First-principles data

| Formula | Space group | System | Theory | Shortest Sb–Sb distance [Å] |
|---|---|---|---|---|
| Bi6As2SbS11 | P1 | far pair | PBEsol | 5.296 |
| Pt7SbS8 | P1 | middle pair | r2SCAN | 3.413 |